formula & symmetry & system & method & remark & result \\
\hline
ordered Hf0.25Ti0.75WAs2 & Cm, No. 8 & - & r2SCAN & - & formation energy from the elements -0.52 eV per atom \\
Ta3NbW2Ru2 & Pmm2 & neutral Ru-on-W antisite, 32-atom cell & HSE06 & doubtful: the average over energy may be far from the value at the Fermi level itself, and can even change the other way & near-Fermi-level density of states (DOS, window half-width ≈ 0.4 eV) 0.321 states/eV per atom \\
ordered Ag2Al0.5Ga0.5 & Pmc21, No. 26 & - & HISS+SOC & - & near-Fermi-level density of states (DOS, window half-width ≈ 0.4 eV) 0.225 states/eV per atom \\
NbRu6Ti5 & Immm, No. 71 & neutral Ti vacancy (site 2 of 3), 24-atom supercell, referenced to the pure elements & r2SCAN+D3(BJ) & - & ΔEf 3.66 eV \\
FeIn2Se4 & I-42m & (101) surface, 10.3 Å film & HSE06 & - & magnetic moment 0.57 μ_B/atom \\
MoNbW4 & P3m1, No. 156 & (11-20) surface plane, 4.5 Å thin film & HSE06 & - & near-Fermi-level density of states (DOS, window half-width ≈ 0.2 eV) 0.839 states/eV per atom \\
F6Ge2Pb & C2/m, No. 12 & (010) surface plane, 10.4 Å thin film & HSE06 & - & calculated energy gap 4.76 eV \\
Cd3Hg3S5Se & P1, No. 1 & substitutional Al impurity at the Hg site (site 1 of 3), 1 of 9 replaced & r2SCAN-L & doubtful: it includes the strain energy of another functional's geometry & ΔE_sub -2.09 eV \\
AuCu4La & F-43m, No. 216 & - & r2SCAN & - & a-axis length 7.238 Å \\
CrV5W4 & P4/mmm, No. 123 & (101) surface plane, 11.8 Å thin film & vdW-DF-cx & - & near-Fermi-level density of states (DOS, window half-width ≈ 0.2 eV) 0.912 states/eV per atom \\
LaYBi & P4/nmm & - & r2SCAN & - & a-axis length 4.677 Å; cell parameter along the c axis 8.991 Å; theoretical density 7.376 g/cm³; average nearest-neighbor distance 3.350 Å; shortest interatomic contact 3.307 Å \\
ordered Sr0.5Ca0.5N2 & C2, No. 5 & substitutional Ba impurity at the Ca site, x_Ba = 11.1% & r2SCAN+SOC & - & near-Fermi-level density of states (DOS, window half-width ≈ 0.4 eV) 0.458 states/eV per atom \\